| Compound | Symmetry | Theory | Average Bader charge of Cr [e] | Average Bader charge of Sn [e] | Average Bader charge of Se [e] |
|---|---|---|---|---|---|
| Cr1 Se3 Sn1 | #148 | r2SCAN+rVV10 | 1.24 | 0.93 | -0.72 |